Computed values

Cr on Al's site in wurtzite AlN (P63mc) (charge +1, spin 1, about C3v symmetry, nucleus: Al with 4 N at 1.88 to 1.93 Å, 3.11 Å from the atom with the most spin, mean of 3 alike) was studied in PBEsol on HSE06 geometries, where its ²⁷Al C$_{Q}$ equals 3.60 MHz and its Voronoi spin population of the atom equals 0.007 electrons.